Simulation summary

[DFT-r2SCAN] LiNi2Ga in I4/mmm, (100) surface, no spin: surface energy per unit area = 1.56 J/m²
[DFT-r2SCAN] CaNiAl4(021) slab in Cmcm, NSP calculation: surface energy per unit area = 1.29 J/m²
[DFT-r2SCAN] TiIrZn(01-11) slab in P-3m1: surface energy per unit area = 1.99 J/m²
[DFT-r2SCAN] Ba3GeO5 in I4/mcm, (301) surface (remark: perhaps lowered by a distortion): surface energy per unit area = 0.86 J/m²
[DFT-r2SCAN] Sr17Cu18ZnP18(311) slab in C2: surface energy per unit area = 0.91 J/m²
[DFT-PBEsol] GaTi4N3(20-21) slab in P63/mmc: surface energy per unit area = 2.36 J/m²
[DFT-r2SCAN] Ta4AlGe(211) slab in I422: surface energy per unit area = 2.44 J/m²
[DFT-r2SCAN] Fe2Al13(212) slab in P-1: surface energy per unit area = 1.03 J/m²
[r2SCAN+rVV10] Zr3N2(010) slab in Immm: surface energy per unit area = 1.90 J/m²
[DFT-r2SCAN] Ag2CO3 in P31c, (0001) surface: surface energy per unit area = 0.26 J/m²
[DFT-r2SCAN] Li16Ta15SbO48 in Cm, (110) surface (remark: may be polar): surface energy per unit area = 1.24 J/m²
[DFT-r2SCAN] YZr4N5(10-17) slab in R-3m: surface energy per unit area = 1.78 J/m²
[DFT-r2SCAN] 4H-Ag(20-21) slab: surface energy per unit area = 0.98 J/m²; vs lab value: Ag (Fm-3m): mean surface energy 1.1 J/m² (solid-vapour, at the melting point)
[DFT-r2SCAN] LaNi2Al3(20-21) slab in P6/mmm, NSP calculation: surface energy per unit area = 1.50 J/m²
[DFT-r2SCAN] PbSn7(310) slab in P-43m: surface energy per unit area = 0.65 J/m²
[DFT-r2SCAN] La3ScO6(21-34) slab in R-3: surface energy per unit area = 0.95 J/m²